Computed values

We ran DFT (PBE) on NbW (space group I41/amd) (-2% biaxial strain in the (110) plane) and found that its strain normal to the (110) plane is 2.295 %.
We ran DFT (r2SCAN) on VLiF4 (space group I41md) (remark: doubtful: it includes the strain energy of another functional's geometry) and found that its formation energy is -3.25 eV per atom.